Simulation summary

Br₆GeMn₂ [C2/m, No. 12]; rVV10; net magnetic moment μ 1.11 μB per atom
Cu₄NiPt₅ [P4/mmm, No. 123]; DFT-PBEsol; net magnetic moment μ 0.16 μB per atom